Calculated properties

## amorphous InGaZnO4, O atom (bonded to 2 In and 1 Ga; 3.04 Å from the defect) at interstitial H (charge +1; as a hydroxyl; nearest metals In at 2.6 Å, Ga at 2.7 Å, Zn at 2.7 Å, Zn at 2.8 Å and Ga at 3.0 Å)
r²SCAN results
remark: not checked against measurements; a learned potential made the glass; without the cell's charged background, about 0.2 eV higher per unit of positive charge; with the core hole its sign may differ
initial-state O 1s binding-energy shift (relative to its element's mean in the defect-free film): 0.04 eV
initial-state O 1s binding-energy shift (relative to the same atom without the defect): 0.03 eV